Calculations on Pd₅Tl₂Y (space group I4/mmm) with r2SCAN yield a shear modulus of 37 GPa and a Young's modulus of 99 GPa. Calculations on GdSnI8O23F (space group P1) with r2SCAN (remark: the magnetic order is undecided) yield a net moment of 0.21 μB/atom. With r2SCAN+U, we obtain for a (011̄2)-oriented surface of MnO₁₄TiV₄ (space group R3̄) (on: cation) an adsorption energy of H2O on a metal or metalloid ion of -1.18 eV, an adsorption energy of NH3 on a metal or metalloid ion of -1.75 eV and an adsorption energy of H2O on a metal or metalloid ion less that of NH3 of 0.57 eV. With r2SCAN, we obtain for CrRu12Ge10As (space group P3) a density of 10.02 g/cm³, an energy above competing phases of 75 meV/atom and a cohesive energy of 5.23 eV/atom. Calculations on interstitial H in B2AsP (space group I-42d) with the study of a defect (r2SCAN, against HSE06's band edges) yield a defect's formation energy in mid-gap, under the growth that favours it of 3.24 eV. With r2SCAN+rVV10, we obtain for Al₅LiTe₈ (space group C2) an energy of formation of -0.61 eV/atom. With r2SCAN, we obtain for a (310)-oriented surface of B₄LaOs₄ (space group P4₂/n) a surface energy of 2.38 J/m2. Calculations on spinel CaS₄Y₂ with r2SCAN yield a volume of 27.0 Å³/atom. With r2SCAN+rVV10, we obtain for a (100)-oriented surface of B₂Ba₂CaN₄ (space group Cmmm) a surface energy of 1.14 J/m2. Calculations on Au₆Mg₉Pt (space group Pm3̄m) with r2SCAN yield an energy of formation of -0.58 eV/atom. With r2SCAN, we obtain for Li₅MgNaTe₄ (space group C2/c) a distance from the electrons' edge to the other spin's of 0.00 eV, an electrons' distance to the next band at their edge of 0.03 eV, a holes' least distance to the next band, among the states near their edge of 0.00 eV, a hole mass in the lightest direction of 0.83 mₑ, a hole mass in the heaviest direction of 2.25 mₑ and a distance from the holes' edge to the other spin's of 0.00 eV. Calculations on BaCu₉Mg₂ (space group R3̄m) with r2SCAN yield an energy of formation of -0.03 eV/atom. With HSE06, we obtain for CsTiTaO5 (space group Pnma) a volume of 15.6 Å³/atom. With r2SCAN+rVV10, we obtain for Ba4Fe6O12(SeO4) (space group I-43m) an energy of formation of -2.09 eV/atom. With r2SCAN, we obtain for a (001)-oriented surface of Ag₂HgS₄Sn (space group I4̄2m) an ionization energy of 5.49 eV. With HSEsol, we obtain for Ba8Bi8HCl39 (space group P2) an energy of formation of -1.69 eV/atom.